DFT results

amorphous Ta2O5 with 4.7 OH per nm², C atom (in C5H16NSi, which has no bond to the surface; bonded to 3 H and Si; one of 3 alike) of reacted SiMe3(NMe2) (turned into C5H16NSi (with H from the slab, with no bond to the surface)), coverage 0.79 per nm²
functional: r²SCAN+rVV10
remark: one small patch, and a learned potential made the glass; the surface is metastable, as it has a lower form; other products may be lower
interatomic distance between bonded C and H atoms: 1.09 angstrom
interatomic distance between bonded C and Si atoms: 1.85 angstrom
height z (z = 0 at the top heavy atom of the adsorbate-free surface): 1.3 angstrom

β-Si3N4(0001) with 6.0 F and 6.0 NH per nm², C atom (in C4H10Al; bonded to 3 H and C; one of 2 alike) of reacted AlEt3 (split into C4H10AlF (with F from the slab, on F) and C2H5 (on Si)), adsorbate coverage of 0.67 per nm²
functional: r²SCAN+rVV10
remark: other products may be lower
interatomic distance between bonded C and H atoms: 1.09 angstrom
r(C-C): 1.54 angstrom
height z (z = 0 at the top heavy atom of the adsorbate-free surface): 4.4 angstrom